InAl3SbAs3 in P3m1 / WC / theoretical E_gap: 0.40 eV
cubic Kr in Fm3̄m / HSE06+D3 / theoretical E_gap: 8.65 eV; vs experimental value: Kr (solid, Fm-3m): band gap 11.6 eV (single crystal)
Ba2GeO4 in I4/mmm / vdW-DF-C09 / E_f: -2.65 eV atom⁻¹
trigonal PtFe₂ in P3̄m1 / DFT-HSE06 / average DOS within approximately ±0.2 eV of the Fermi level: 0.383 states/eV per atom / spin polarization near the Fermi level: -36.16 % / maximum atom-resolved spin moment: 3.491 μB
V7Ir in Im-3m / r2SCAN+SOC / E_f: -0.30 eV atom⁻¹
orthorhombic Cu₃Pd₂Co₂ in Imm2 / DFT (LDA) / magnetization M: 0.55 Bohr magnetons per atom
monoclinic Y₆CP₂S₃ in C2/m / DFT-PBEsol / E_f: -1.77 eV atom⁻¹
orthorhombic PtPd₇W in Imm2 / MGGAC / average DOS within approximately ±0.2 eV of the Fermi level: 0.694 states/eV per atom